a-InGaZnO$_{4}$ (low density, 4.75 g/cc), Ga atom (bonded to 4 O; 2.59 Å from the defect) at interstitial H (charge -1; as a hydroxyl; nearest metals Ga at 2.6 Å, In at 2.9 Å, In at 3.0 Å, Ga at 3.8 Å and Zn at 3.8 Å) by r2SCAN (remark: such values missed their lab check; a learned potential made the glass; metals trap two of the electrons, and in HSE06 such forms are almost never as stable as charge +1) -> quadrupole coupling C_Q of ⁷¹Ga 6.6 MHz, field-gradient asymmetry η 0.72